{"formula": "monoclinic Fe₂CoSr₃O₉", "sg": "#12", "xc": "r2SCAN+U", "resistivity times mean free path along worst axis [×10⁻¹⁶ Ω m²]": 78.3, "spin polarisation of current [%]": 100}
{"formula": "Y6AsSe5", "sg": "C2/m", "xc": "r2SCAN", "resistivity times mean free path along worst axis [×10⁻¹⁶ Ω m²]": 20.5}
{"formula": "hexagonal Mn₆ScGe₆", "sg": "#191", "xc": "r2SCAN", "resistivity times mean free path along worst axis [×10⁻¹⁶ Ω m²]": 90.5}
{"formula": "orthorhombic FeV₂B₂", "sg": "#71", "xc": "r2SCAN", "resistivity times mean free path along worst axis [×10⁻¹⁶ Ω m²]": 13.1, "spin polarisation of current [%]": 7}
{"formula": "Mg2VPd8", "sg": "C2/m", "xc": "r2SCAN", "resistivity times mean free path along worst axis [×10⁻¹⁶ Ω m²]": 25.9}
{"formula": "orthorhombic Ir₂YCaGe₄", "sg": "#71", "xc": "r2SCAN", "resistivity times mean free path along worst axis [×10⁻¹⁶ Ω m²]": 40.0}
{"formula": "orthorhombic PdLaGe₂", "sg": "#63", "xc": "r2SCAN", "resistivity times mean free path along worst axis [×10⁻¹⁶ Ω m²]": 41.0}
{"formula": "Sc2PdAl8", "sg": "P4/mmm", "xc": "r2SCAN", "resistivity times mean free path along worst axis [×10⁻¹⁶ Ω m²]": 30.2}
{"formula": "orthorhombic Ga₅Ru₆Zr", "sg": "#65", "xc": "r2SCAN", "resistivity times mean free path along worst axis [×10⁻¹⁶ Ω m²]": 13.3, "spin polarisation of current [%]": 1}
{"formula": "Gd5Pt3", "sg": "P63/mcm", "xc": "r2SCAN", "resistivity times mean free path along worst axis [×10⁻¹⁶ Ω m²]": 33.5, "spin polarisation of current [%]": 7}
{"formula": "monoclinic Ga₂Ca₃Si₄", "sg": "#12", "xc": "r2SCAN", "resistivity times mean free path along worst axis [×10⁻¹⁶ Ω m²]": 39.7}
{"formula": "Hf2TaFe5B2", "sg": "P4/mbm", "xc": "r2SCAN", "resistivity times mean free path along worst axis [×10⁻¹⁶ Ω m²]": 57.8, "spin polarisation of current [%]": 2}
{"formula": "hexagonal Y₅Ge₃S", "sg": "#193", "xc": "r2SCAN", "resistivity times mean free path along worst axis [×10⁻¹⁶ Ω m²]": 53.2, "spin polarisation of current [%]": 52}
{"formula": "Ni2CoFe3(PO4)6", "sg": "R3", "xc": "r2SCAN+U", "resistivity times mean free path along worst axis [×10⁻¹⁶ Ω m²]": 70.5, "spin polarisation of current [%]": -4}
{"formula": "tetragonal AlRu₅Sc₂Si₂", "sg": "#127", "xc": "r2SCAN", "resistivity times mean free path along worst axis [×10⁻¹⁶ Ω m²]": 25.3}
{"formula": "tetragonal W₂SrSi₂C", "sg": "#123", "xc": "r2SCAN", "resistivity times mean free path along worst axis [×10⁻¹⁶ Ω m²]": 38.3}